{"formula": "Na4NbO4", "sg": "P2/c", "xc": "r²SCAN", "ΔHf [eV/atom]": -2.12}